DFT results

With HSE06 on r2SCAN+rVV10 geometries, we obtain for an isolated slab with 6 metal-atom layers built from bulk P21/c ZrO$_{2}$ in the (001) orientation (each surface carrying 1 added HCl per 27 Å²) (remark: not checked against measurements; sensitive to the arrangement of H; the k-mesh can miss a band edge) an electron affinity (from the bulk band edge, face with the higher vacuum level) of 3.15 eV and an electron affinity (from the bulk band edge, face with the lower vacuum level) of 3.11 eV.
Calculations on NbI$_{3}$(ads) → NbI$_{2}$(ads) + I(ads) on Si-terminated NbSi$_{2}$(10-12) with r2SCAN+rVV10//rev-vdW-DF2 (remark: the same calculation in rev-vdW-DF2 missed its lab check; the surface itself rearranges) yield an activation barrier from the adsorbed reactant of 0.41 eV.
With r²SCAN, we obtain for a free-standing (0001) nanofilm (thickness 1.11 nm) of hexagonal molybdenum monophosphide (MoP) (P-6m2) (7-atomic-layer slab, Mo termination on both surfaces, 300 K, current ∥ [11-20], atomic-sphere projection) a share of the ballistic conductance (layer 1 from the top, Mo) of 23.7 %, a share of the ballistic conductance (layer 2 from the top, P) of 1.0 %, a share of the ballistic conductance (layer 3 from the top, Mo) of 24.6 % and a share of the ballistic conductance (layer 4 from the top, P) of 1.3 %.
With LC-ωPBE-D3(BJ)/SMD//B3LYP-D4, we obtain for the aqueous-phase Ge–Ge cleavage reaction of GeH(GeH$_{3}$)(OH)-GeH$_{3}$ (a cluster model for Ge) with F⁻ (3 added explicit waters, c(etchant) = 1 mol/L, associative path instead of the lowest path located) (remark: this method missed its lab check; rough, as a constrained structure stands in for a saddle; ωB97M-V's barriers for Ge and SiGe are far above those from measured etch rates) a Gibbs energy barrier at 25 °C (largest rise from the reactants or any minimum reached first) of 139.5 kJ/mol.
With r2SCAN+rVV10, we obtain for CF$_{2}$ adsorbed on hydroxylated monoclinic HfO$_{2}$(001) with 7.6 × 10¹⁴ bridging OH per cm² (0.95 intact molecules per nm²) (remark: not checked against measurements; at best metastable, as a reacted form is lower in r2SCAN+rVV10) an adsorption energy (negative if bound) of -1.53 eV.
Calculations on Cu on N's site in Nb2N (P-31m) (the lowest of the inequivalent sites) with optB86b-vdW on r2SCAN geometries (remark: not checked against measurements) yield a solution energy (against bulk Cu and N2) of 6.25 eV.
Calculations on amorphous indium zinc oxide (In:Zn = 5:1 in atomic ratio) with interstitial oxygen (site with a peroxide configuration at q = 0, O–Zn and O–In bonds of 1.95 and 2.36 Å on one O and 2.12 and 2.15 Å on the other, respectively) with HISS (remark: a learned potential made the glass; not checked against measurements, and a related check on crystals missed; a single hole may be bound too weakly; one site in one model) yield a transition level below conduction band (0/-1) of -0.12 eV, a transition level below conduction band (-1/-2) of 1.47 eV, a transition level above valence band (0/-1) of 2.94 eV and a transition level above valence band (-1/-2) of 1.34 eV.
Calculations on an O vacancy near the interface of nitrided SiO2 on the polar faces of 4H-SiC (4.3 Å into the amorphous SiO2 from interface 2, the C face, (000-1), of 4H-SiC against nitrided SiO2, at a site bonded to 2 Si) with r²SCAN (remark: one site in one model; one charge is only metastable; the same calculation in HSE06 missed its lab check) yield a transition level above valence band of 4H-SiC (+1/0) of -0.95 eV.
With PBEsol ΔSCF on r2SCAN+rVV10 geometries, we obtain for a C atom (in C2H5S; bonded to 3 H and C) of reacted EtSH (split into C2H5S (on Mo) and H (on Mo)) on Mo(110)-(2×1)-O (θ = 1/2, 3-fold hollow sites) (adsorption density 0.89 nm⁻²) (remark: not checked against measurements; other products may be lower; the hole is probably overscreened in this small cell) a core-level C 1s binding-energy shift (relative to C bonded to 3 H and C in gaseous EtSH, after adding the adsorbate-free surface's work function) of -0.84 eV.
Calculations on the 12 O atoms (those within 4 Å of the defect) at an O vacancy (charge +2; the missing O was bonded to 1 Ga and 3 Zn; nearest metals Zn at 2.2 Å, Ga at 2.5 Å, Zn at 2.6 Å, Zn at 2.7 Å and Zn at 3.4 Å) in a-InGaZnO (In:Ga:Zn = 1:3:6) with r²SCAN (remark: not checked against measurements; a learned potential made the glass; without the cell's charged background, about 0.2 eV higher per unit of positive charge) yield a mean initial-state O 1s binding-energy shift (relative to the same atoms without the defect) of 0.21 eV.
Calculations on Si-Si scission by OH⁻(aq) (Si model cluster: Si(OH)$_{3}$-SiH$_{3}$) (no further explicit waters, etchant at 1 mol/L, associative path) with B3LYP-D4/C-PCM (remark: this method missed its lab check; with so few waters the separated reactants lie too high, so the etchant seems too reactive) yield a Gibbs energy rise at 25 °C (between the two points that set ωB97M-V's barrier) of 64.4 kJ/mol.
With LC-ωPBE-D3(BJ)/SMD//B3LYP-D4, we obtain for acidic Si–O hydrolysis (cluster: Si(OH)$_{2}$F-OSiH$_{3}$, model for: SiO$_{2}$, etchant: aq. H$_{3}$O⁺) (4 extra explicit H2O, [etchant] = 1 M, associative pathway) (remark: this method missed its lab check; probably too high, as the hydronium must stay beside the bond) a Gibbs energy of the fourth transition state relative to the separated reactants (Si-O breaks, 25 °C) of 68.0 kJ/mol and a Gibbs energy of the product complex relative to the separated reactants (25 °C) of 45.8 kJ/mol.
With transition-state theory on HSE06-D3(BJ)//r2SCAN+rVV10, we obtain for the reaction H* + H* → H2(g) (recombinative desorption) at neighbouring atoms of two dimers in one row (Ge-H and Ge-H) on H-covered Si(001)-2×1, with its top layer of Ge (2.36 nm² supercell) (remark: r2SCAN+rVV10 missed its lab check on barriers) a log10 of the rate constant of crossing the barrier in s⁻¹ (400 °C) of 1.5, a log10 of the rate constant of crossing the barrier in s⁻¹ (600 °C) of 4.4, a log10 of the rate constant of crossing the barrier in s⁻¹ (800 °C) of 6.3 and a log10 of the rate constant of crossing the barrier in s⁻¹ (1000 °C) of 7.6.
With PBE0-D3(BJ)//ωB97X-D3(BJ), we obtain for the gas-phase dissociation Me2S → SMe + CH3 (parent molecule: dimethyl sulfide) (remark: not checked against measurements) a bond dissociation energy at 0 K of 3.04 eV.
With PBE0-D3(BJ)/SMD//B3LYP-D4, we obtain for the aqueous-phase hydrolysis of the Si-C linkage by H$_{3}$O⁺ in the Si(OH)$_{2}$F-CH$_{3}$ cluster representing a low-κ organosilicate dielectric (3 additional explicit water molecules, 1 M etchant, direct pathway without an adduct, not the lowest path found) (remark: this method missed its lab check; probably too high, as the hydronium must stay beside the bond) a Gibbs energy barrier at 25 °C (largest rise from the reactants or any minimum reached first) of 191.1 kJ/mol.
Calculations on the reaction B2H6 → H* + B2H5* (dissociative adsorption) on uncovered Rh(111) surface (0.99 nm² supercell) with r2SCAN+rVV10 (remark: this method missed its lab check on barriers; no saddle was found; r2SCAN+rVV10's magnetism here may be an artefact) yield an activation barrier (from the start of the path) of 0.00 eV.